[vdW-DF3-opt2] Sc4GeO8 (C2/m, no. 12), (100) surface plane, 5.0 Å film: electron affinity = 3.75 eV